1. Y3PdIn5 (P31m, No. 157), neutral Y-on-In antisite (9-fold site), 27-atom simulation cell: DFT (r2SCAN) average nearest-neighbor outward relaxation at the defect site 0.068 Å, max. displacement of host atoms 0.099 Å
2. Sn4GeSi3 (R3m): DFT-PBEsol lattice parameter a 4.210 Å, unit cell dimension c 42.40 Å